Calculated properties

| Compound | System | Theory | Remark | Result |
|---|---|---|---|---|
| SiO$_2$/Si(001) interface | Si dangling bond (backed by three Si, a centre of the Pb family) near the interface, 0.9 Å into the Si from interface 1, total charge 0, reaction: Si-H + H2O → Si-OH + H2 | r2SCAN | one path at one site in one model; the reactants have a lower arrangement; not checked against measurements | energy of the initial state relative to the neutral passivated site alone and H2O in the gas 0.18 eV |
| unsaturated bond on a Si atom bonded to three other Si atoms, close to the interface of HfO$_2$ on Si(001) | 0.6 Å into the Si from interface 1, the upper (001) face of Si against HfO2, total charge 0, reaction: Si-H + H2O → Si-OH + H2 | r2SCAN+rVV10 | one path at one site in one model; not checked against measurements | energy of the initial state relative to the neutral passivated site alone and H2O in the gas -0.43 eV; energy of the transition state relative to the neutral passivated site alone and H2O in the gas 1.29 eV; energy of the final state relative to the neutral passivated site alone and H2O in the gas -0.26 eV |
| Ge_2O≡Ge dangling bond near the Ge(001)/HfO$_2$ interface | 0.4 Å into the Ge from interface 2, the lower (001) face of Ge against HfO2, total charge 0, reaction: Ge-H + H2O → Ge-OH + H2 | HISS | one path at one site in one model; an end point may not be fully relaxed; may include a change elsewhere in the stack; the path dips below its start; not checked against measurements | energy of the initial state relative to the neutral passivated site alone and H2O in the gas -0.04 eV |
| an As dangling bond (backed by one As, one Ga and one In) near the interface of Al2O3 on As-terminated In0.5Ga0.5As(001) | 1.4 Å into the In0.5Ga0.5As from interface 2, the lower As-terminated (001) face of In0.5Ga0.5As against Al2O3, total charge 0, reaction: As-H + H2O → As-OH + H2 | HSE06 | one path at one site in one model; an end point may not be fully relaxed; may include a change elsewhere in the stack; the path dips below its start; not checked against measurements | energy of the initial state relative to the neutral passivated site alone and H2O in the gas -0.51 eV |